{"formula": "RbNa2SbO4", "sg": "I-42m, No. 121", "xc": "r²SCAN", "static relative permittivity": 6.2}
{"formula": "orthorhombic ZnGeN2", "sg": "Pna21", "xc": "GGA-PBEsol", "static relative permittivity": 10.6}
{"formula": "LuFCl2", "sg": "C2/c, No. 15", "xc": "r²SCAN", "static relative permittivity": 10.7}
{"formula": "LaRhTe", "sg": "F-43m", "xc": "GGA-PBEsol", "remark": "doubtful", "static relative permittivity": 23.3}